Simulation summary

Within DFT (PBEsol), NbMo2Rh (No. 40) is found to have an average DOS within approximately ±0.4 eV of the Fermi level of 1.114 states/eV per atom. Within HSE06 hybrid DFT, Se substituting for P (next to 3 Ti and 3 V) in TiV3C2P2 (P3m1) (1 in 8) is found to have an average DOS within approximately ±0.4 eV of the Fermi level of 0.289 states/eV per atom. Neutral H at an interstitial site (H_i) in Ca2Ir3Si (No. 166) (24 atoms/cell) was studied in TPSS, where its average DOS within approximately ±0.4 eV of the Fermi level equals 0.584 states/eV per atom. Within HSE06 hybrid DFT, a neutral vacant Ge site (Vac_Ge) in Pd3Ge (No. 140) (32 atoms/cell) is found to have an average DOS within approximately ±0.4 eV of the Fermi level of 0.353 states/eV per atom.